Crystal & Symmetry & Case & Functional & Remark & Result \\
\hline
HgPb$_{3}$S$_{2}$Se$_{2}$ & Pmm2, no. 25 & - & r2SCAN & - & cell volume per atom 26.7 A^3/atom \\
TaNbTe$_{2}$ & P$\bar{6}$2m, no. 189 & - & HSE06 & - & calculated band gap 0.00 eV \\
AlB$_{5}$Sb$_{5}$As & Pm, no. 6 & - & PBEsol & without LO-TO splitting & highest-frequency Γ mode without LO–TO splitting 610 cm⁻¹ \\
RbMoTeO6 & P312 & +1% uniaxial strain along [0001] & r2SCAN & - & cell volume per atom 17.0 A^3/atom \\
Ba$_{3}$Ti$_{2}$SnO$_{9}$ & P$\bar{3}$m1, no. 164 & - & PET-OMAD-S (machine-learned potential) & - & lowest Γ-point phonon frequency excluding acoustic modes (imaginary reported as negative) 75.17 cm⁻¹ \\
Zn2CdAl3Bi3Te3 & Cm & - & r2SCAN & - & density 5.873 g/cm^3; average distance from each atom to its closest neighbor 2.700 Å; a-axis lattice constant 7.730 Å; lattice constant b 13.39 Å; unit-cell parameter c 7.724 Å; β (conventional cell) 109.5 deg \\
Ca$_{2}$Cu$_{2}$Sn & Cmmm, no. 65 & - & PBEsol & - & lowest Γ-point phonon frequency excluding acoustic modes (imaginary reported as negative) 89.81 cm⁻¹ \\
YSbO$_{4}$ & I4$_{1}$/a, no. 88 & - & HISS & doubtful: the cell is unstable against strain in DFT & Hill-averaged shear modulus G$_{H}$ 54.71 GPa; Young's modulus (Voigt–Reuss–Hill average) 146.6 GPa; second-order elastic constant C$_{11}$ 287.0 GPa; second-order elastic constant C$_{12}$ 131.9 GPa; second-order elastic constant C$_{13}$ 78.93 GPa; second-order elastic constant C$_{33}$ 235.6 GPa \\
Ti$_{2}$AgB$_{2}$ & Cmmm, no. 65 & - & LDA (VWN) & - & mean density of states in a window of roughly ±0.2 eV centred on E$_{F}$ 0.516 states/eV per atom \\
LiCu$_{2}$VSe$_{2}$S$_{2}$ & P2, no. 3 & - & HLE16 & doubtful & reciprocal of the direction-averaged inverse hole effective mass 1.066 mₑ \\
CaCdO$_{2}$ & P4/mmm, no. 123 & - & r2SCAN & - & density 5.735 g/cm^3; average distance from each atom to its closest neighbor 2.369 Å; average bond length from Ca to its 6 closest atoms 2.373 Å; average bond length from Cd to its 6 closest atoms 2.373 Å \\
Zr$_{6}$PtPd & Pm$\bar{3}$, no. 200 & - & LDA & - & mean density of states in a window of roughly ±0.2 eV centred on E$_{F}$ 1.172 states/eV per atom \\
Sr3Ca5N4Se & Cm & - & PBEsol & doubtful: the gap is so narrow that the bands may be inverted & reciprocal of the direction-averaged inverse hole effective mass 0.532 mₑ \\
Zn6S5Te & Cm & -1% uniaxial strain along [010] & optPBE-vdW & - & calculated band gap 0.72 eV \\
Zr$_{2}$BiSb & R3m, no. 160 & -1.5% strain applied along the [0001] axis & PBEsol & without LO-TO splitting & highest-frequency Γ mode without LO–TO splitting 222 cm⁻¹ \\
KNaZn$_{2}$As$_{2}$ & P$\bar{3}$m1, no. 164 & - & PET-OMAD-S+D3(BJ) (machine-learned potential) & - & K$_{0}$ 41 GPa \\